DFT results

We ran DFT (LDA) on the Cu-Ni-Co compound Cu5NiCo2 in I4/mmm (remark: doubtful: it includes the strain energy of another functional's geometry) and found that its ΔE_f is 0.20 eV atom⁻¹.
We ran PET-OMat-S (machine-learned potential) on the Ti-Cu-Pd compound Ti2CuPd5 in I4/mmm and found that its ΔE_f is -0.53 eV atom⁻¹.
We ran PET-MAD-S 1.6 (machine-learned potential) on CsTaF6 in Fm-3m and found that its ΔE_f is -3.51 eV atom⁻¹.
When Mg2CdO3 (magnesium cadmium oxide) in P4/nmm is calculated with DFT-HSE06 (remark: doubtful: it includes the strain energy of another functional's geometry), the ΔE_f is -2.16 eV atom⁻¹.
When Pd3PtGe4 (palladium platinum germanide) in Pm is calculated with PET-MAD-S 1.6 (machine-learned potential), the ΔE_f is -0.44 eV atom⁻¹.
When Ga2Al5As2Sb5 in R3m is calculated with DFT-PBEsol, the ΔE_f is -0.18 eV atom⁻¹.
When HfVO4 (hafnium vanadium oxide) in I41md is calculated with DFT-HSE06, the ΔE_f is -3.02 eV atom⁻¹.
When MnFe2Ni3 in P4/mmm is calculated with DFT-HSE06 (remark: doubtful), the ΔE_f is -0.25 eV atom⁻¹.
When VZr2Se3S3 in P1 is calculated with HSE06+D3(BJ), the ΔE_f is -1.42 eV atom⁻¹.
When Rb2BaCd2O4 (rubidium barium cadmium oxide) in C2/m is calculated with MACE-MPA-0+D3(BJ) (machine-learned potential), the ΔE_f is -1.60 eV atom⁻¹.
We ran BEEF-vdW on ZrW2Si2 (zirconium tungsten silicide) in P4/mbm and found that its ΔE_f is -0.23 eV atom⁻¹.
When Mg2PSb3 in Cmc21 is calculated with DFT (LDA), the ΔE_f is 0.01 eV atom⁻¹.